compound	space group	theory	remark	result
Pd2AgSn2	P-3m1	r2SCAN+SOC	-	density of electronic states g(E) within roughly 0.2 eV on either side of the Fermi level 0.289 states/eV per atom
ZrHfSi4C6	Cm	HISS	-	calculated E_gap 1.54 eV
AlZnSrBa	R3m	hybrid DFT (HSE06)	-	density of electronic states g(E) within roughly 0.2 eV on either side of the Fermi level 0.951 states/eV per atom; average electron speed at the Fermi level 2.643 10⁵ m/s
Bi2AuAgSr2	Cm	TASK	-	density of electronic states g(E) within roughly 0.4 eV on either side of the Fermi level 0.042 states/eV per atom
W2Nb	Fd-3m	DFT (PBEsol)	-	average distance an electron travels between collisions at room temperature 1.587 nm
AlInMg6	P4/mmm	r2SCAN+SOC	-	volume per atom 21.4 Å^3/atom
TiNi6In	P4/mmm	DFT (PBEsol)	without LO-TO splitting	highest phonon wavenumber at q = 0 (without LO–TO splitting) 285 cm^-1
Si2SO3	C2	DFT (PBEsol)	-	mean high-frequency relative permittivity 2.905; n_avg (long-wavelength limit, mean over directions) 1.704
Hg4SSe3	Cm	r2SCAN+SOC	-	ΔEf -0.27 eV atom⁻¹
Mo4W2TaTi	P4/mmm	DFT (PBEsol)	-	lowest Γ-point phonon frequency excluding acoustic modes (imaginary reported as negative) 118.6 cm^-1; ab-plane electron-phonon resistivity at room temperature 4.844 μΩ-cm; c-axis resistivity due to electron-phonon scattering at room temperature 4.823 μΩ-cm; electron-phonon coupling constant λ 0.243; average distance an electron travels between collisions at room temperature 16.59 nm
Pt3B2	R-3c	DFT (PBEsol)	-	lowest Γ-point phonon frequency excluding acoustic modes (imaginary reported as negative) 84.41 cm^-1; ab-plane electron-phonon resistivity at room temperature 11.56 μΩ-cm; c-axis resistivity due to electron-phonon scattering at room temperature 7.568 μΩ-cm; electron-phonon coupling constant λ 0.233; average distance an electron travels between collisions at room temperature 19.42 nm
In2AlPSb2	Cm	DFT (LDA)	-	ΔEf -0.16 eV atom⁻¹